TlSbO3 (P-31c) was studied in r2SCAN, where its calculated density equals 6.79 g cm⁻³ and its cohesive energy equals 4.03 eV/atom. Within r2SCAN+rVV10, Br2C3Hf4 (No. 164) is found to have a calculated density of 10.36 g cm⁻³, a signed distance to the hull of all other phases (positive above) of 12 meV atom⁻¹, a cohesive energy of 7.13 eV/atom and a density of states at the Fermi energy of 0.15 per eV per atom. BaS4Sr3 (No. 139) was studied in r2SCAN, where its calculated density equals 3.77 g cm⁻³, its signed distance to the hull of all other phases (positive above) equals 22 meV atom⁻¹ and its cohesive energy equals 4.84 eV/atom. Within r2SCAN, MnAlSi (I4mm) (no spin) is found to have a calculated density of 5.13 g cm⁻³ and a cohesive energy of 4.12 eV/atom. H4Na2Zn (No. 122) was studied in r2SCAN, where its calculated density equals 1.94 g cm⁻³, its signed distance to the hull of all other phases (positive above) equals 15 meV atom⁻¹ and its cohesive energy equals 2.07 eV/atom. Y2Rh3PtSi4 (Ibam) was studied in r2SCAN, where its calculated density equals 8.05 g cm⁻³, its signed distance to the hull of all other phases (positive above) equals 25 meV atom⁻¹, its cohesive energy equals 6.06 eV/atom and its density of states at the Fermi energy equals 0.39 per eV per atom. Within r2SCAN+D4, PtIBr (Pc) is found to have a calculated density of 7.65 g cm⁻³ and a signed distance to the hull of all other phases (positive above) of 40 meV atom⁻¹. CMnN2 (No. 194) was studied in r2SCAN, where its calculated density equals 3.48 g cm⁻³, its signed distance to the hull of all other phases (positive above) equals -12 meV atom⁻¹ and its cohesive energy equals 5.41 eV/atom. GeIrLa (No. 109) was studied in r2SCAN, where its calculated density equals 9.85 g cm⁻³, its signed distance to the hull of all other phases (positive above) equals 6 meV atom⁻¹, its cohesive energy equals 5.92 eV/atom and its density of states at the Fermi energy equals 0.38 per eV per atom. Within r2SCAN, HfSCl (Pmmn) is found to have a calculated density of 6.01 g cm⁻³, a signed distance to the hull of all other phases (positive above) of 27 meV atom⁻¹, a cohesive energy of 5.41 eV/atom and a density of states at the Fermi energy of 0.33 per eV per atom. FeCr5S8 (C2/m) was studied in r2SCAN, where its calculated density equals 4.01 g cm⁻³, its signed distance to the hull of all other phases (positive above) equals 17 meV atom⁻¹, its cohesive energy equals 4.23 eV/atom and its density of states at the Fermi energy equals 0.15 per eV per atom. marcasite-type RuTe2 was studied in r2SCAN, where its calculated density equals 8.53 g cm⁻³, its signed distance to the hull of all other phases (positive above) equals -398 meV atom⁻¹ and its cohesive energy equals 4.01 eV/atom. When RuTe2 (pyrite, Pa-3) is measured, the density is 9.066 g/cm³.